[AMSET without the carriers' screening of phonons (r²SCAN's bands fitted to HSE06's, with spin-orbit coupling)] Ge2SiS6 (space group #15): hole mobility at 600 K (AMSET) = 4 cm²/Vs, AMSET-calculated p-type power factor maximized over carrier concentration at 600 K = 2.8 μW/(cm K²), p-type Seebeck coefficient S (10¹⁹ cm⁻³, 600 K, AMSET) = 438 uV/K, dimensionless figure of merit at 600 K, optimized over hole concentration, for an assumed phonon thermal conductivity = 0.16, hole mobility μh at 600 K along the second-highest-mobility axis (AMSET) = 4 cm²/Vs, Fröhlich scattering rate for holes in the pristine material at 600 K = 277.3 per ps
[DFT (r2SCAN)] SrVTeO6 (space group #149): bulk modulus = 104 GPa
[DFT (r2SCAN)] spinel HgCr2O4: heat of formation = -1.84 eV per atom
[strained cells' levels (r²SCAN, without spin-orbit coupling)] AgZn2InTe4 (space group #82), temperature: 900, bands: hse06, carriers: electrons, doping: 19: deformation potential Ξ of the conduction band = 5.4 eV
[r²SCAN+rVV10] ZnBeTe2 (space group #122), temperature: 300: κL along c at room temperature (r2SCAN-BTE) = 15.89 W/m·K
[r²SCAN+rVV10] AsTe (space group Fm-3m), (110) surface: WF = 4.44 eV
[r²SCAN+rVV10] In2MoO6 (space group #150): G-modulus = 60 GPa, Young's modulus = 161 GPa
[r²SCAN's bands fitted to HSE06's (with spin-orbit coupling)] cubic BAs: bandgap of the input band structure (HSE06 with SOC) = 1.76 eV
[DFT (r2SCAN)] Hg3BeTe4 (space group #121): cell volume per atom = 31.6 Å3/atom
[r²SCAN+rVV10] BaSeO3 (space group #11): total magnetic moment per atom = 0.00 μ_B/atom
[r²SCAN+rVV10] ZnAl2Si (space group P4/mmm): G-modulus = 24 GPa, Young's modulus = 67 GPa
[r²SCAN, with independent particles] YAu2Si2 (space group #139): film extinction coefficient at 193 nm = 1.88, Re(ñ) of the film at 193 nm = 1.43, thickness needed to block 193 nm light to OD 3 = 58 nm